DFT (LDA) predicts that Ruddlesden-Popper Sr5Ti4O13 with 2 Sn for Ti in 2 formula units (lowest arrangement found, stress-free, space group Cc, the ideal Ruddlesden-Popper cell's axes a ≤ b, single domain at 0 K and fixed strain) (remark: the same calculation in r2SCAN+rVV10 missed its lab check; functionals disagree over twofold along one direction; functionals disagree on whether it's polar; the cell is polar, so this may be a frozen ferroelectric's response) has a Tr(ε_static)/3 of 108, a total (electronic + ionic) dielectric constant along a of 149, a static permittivity εb of 149 and a static permittivity parallel to the c axis of 26.2.
DFT (LDA) gives cation-codoped polar orthorhombic Hf₀.₅Zr₀.₅O₂ containing Sr (3.12% of cation sites) and W (3.12% of cation sites) (0 GPa, Hf₁₅Zr₁₅SrWO₆₄ quasirandom supercell, single configuration) a ⟨ε^S⟩, static relative permittivity of 23.7, a static dielectric tensor component ε11 at fixed strain, with 1 along the long axis a of 21.0, a clamped static relative permittivity along b of 26.0 and a static k value along the polar c axis at fixed strain of 24.2.
DFT-PBEsol predicts that monoclinic (P21/c) ZrO2 with La on 6.25% of the cation sites and Cl on 3.12% of the anion sites (stress-free, one quasi-random Zr30La2O62Cl2 cell) has a ⟨ε^S⟩, static relative permittivity of 22.0, a smallest principal value of εr^S (static) of 18.4, a middle principal static relative permittivity at fixed strain of 23.1 and a greatest principal value of the static relative permittivity tensor at zero strain change of 24.4.
DFT (LDA) predicts that cation-codoped polar orthorhombic Hf₀.₅Zr₀.₅O₂ containing Al (6.25% of cation sites) and Ta (6.25% of cation sites) ((001) film, 0% epitaxial strain, one Hf₁₄Zr₁₄Al₂Ta₂O₆₄ SQS supercell) (remark: not checked against measurements) has a ⟨ε^S⟩, static relative permittivity of 23.1, an out-of-plane static relative permittivity of the film, strain-clamped of 24.2, an average high-frequency dielectric constant ε∞ of 5.30, a static dielectric tensor component ε11 at fixed strain, with 1 along the long axis a of 19.7, a clamped static relative permittivity along b of 25.3 and a static k value along the polar c axis at fixed strain of 24.2.